Relaxed structures from a DFT study of S on Se's site in free-standing monolayer 1T-ZrSe2

They can include metastable forms and reference structures, such as a clean host or a free molecule. Learned potentials proposed many of the starting structures, and made any amorphous part.

A slab (SSe71Zr36, charge -1, net moment 1 μB), relaxed in HSE06:
108
Lattice="22.7534 0 0 -11.3767 19.705 0 0 0 19" pbc="T T F"
Se 1.91 1.087 7.92
Se 5.694 1.095 7.947
Se 17.06 1.095 7.946
Se 20.846 1.087 7.915
Se 0.002 4.395 7.91
Se 3.787 4.376 7.939
Se 7.583 4.379 7.947
Se 15.17 4.38 7.944
Se 18.967 4.377 7.937
Se -1.899 7.669 7.944
Se 1.9 7.667 7.94
Se 17.066 7.665 7.947
Se 3.794 10.949 7.948
Se -7.581 17.512 7.948
Se 7.585 17.512 7.944
Se 11.378 17.521 7.945
Se 9.479 1.095 7.958
Se 13.272 1.095 7.952
Se 11.376 4.38 7.955
Se 5.688 7.663 7.951
Se 9.482 7.664 7.952
Se 13.272 7.666 7.955
Se 7.585 10.95 7.957
Se 11.378 10.95 7.954
Se -3.793 10.951 7.951
Se -0.001 10.951 7.954
Se 15.169 10.951 7.96
Se -5.69 14.233 7.962
Se -1.897 14.233 7.957
Se 1.895 14.233 7.958
Se 5.69 14.232 7.954
Se 9.482 14.234 7.957
Se 13.273 14.234 7.956
Se -3.793 17.517 7.962
Se 0 17.517 7.955
Se 3.792 17.517 7.957
Zr 0.006 0.026 9.494
Zr 3.795 0.003 9.503
Zr 7.587 0.002 9.523
Zr 11.379 0.002 9.521
Zr 15.174 0.002 9.518
Zr 18.969 0.003 9.501
Zr -1.872 3.273 9.49
Zr 1.877 3.274 9.492
Zr 5.681 3.285 9.509
Zr 9.479 3.285 9.518
Zr 13.276 3.284 9.515
Zr 17.075 3.284 9.503
Zr -3.79 6.563 9.502
Zr -0.002 6.566 9.497
Zr 3.787 6.563 9.506
Zr 7.582 6.566 9.514
Zr 11.377 6.568 9.515
Zr 15.171 6.566 9.512
Zr 1.897 9.85 9.512
Zr -5.687 9.852 9.519
Zr -1.895 9.851 9.516
Zr 5.689 9.851 9.515
Zr 9.482 9.852 9.518
Zr 13.274 9.853 9.519
Zr -7.585 13.139 9.524
Zr -3.791 13.136 9.523
Zr 0.002 13.136 9.52
Zr 3.794 13.136 9.518
Zr 7.586 13.139 9.519
Zr 11.377 13.141 9.522
Zr -9.484 16.429 9.514
Zr -5.689 16.422 9.523
Zr -1.896 16.421 9.522
Zr 1.897 16.422 9.52
Zr 5.69 16.423 9.519
Zr 9.484 16.429 9.513
S 0.003 2.189 10.853
Se 3.773 2.193 11.07
Se 7.579 2.192 11.076
Se 11.379 2.192 11.085
Se 15.18 2.192 11.072
Se 18.983 2.193 11.066
Se -1.887 5.456 11.062
Se 1.891 5.455 11.059
Se 5.683 5.47 11.076
Se 9.482 5.473 11.077
Se 13.277 5.473 11.08
Se 17.075 5.468 11.069
Se -3.787 8.747 11.073
Se 0.002 8.748 11.076
Se 3.792 8.748 11.072
Se 7.584 8.755 11.083
Se 11.379 8.755 11.079
Se 15.172 8.753 11.084
Se -5.687 12.039 11.087
Se -1.892 12.037 11.08
Se 1.898 12.037 11.081
Se 5.691 12.039 11.079
Se 9.481 12.042 11.084
Se 13.274 12.041 11.083
Se -7.587 15.33 11.082
Se -3.791 15.326 11.09
Se 0.003 15.324 11.082
Se 3.796 15.326 11.086
Se 7.592 15.33 11.078
Se 11.378 15.333 11.084
Se -9.492 18.628 11.07
Se -5.694 18.615 11.078
Se -1.896 18.612 11.087
Se 1.9 18.611 11.081
Se 5.697 18.615 11.077
Se 9.495 18.628 11.064
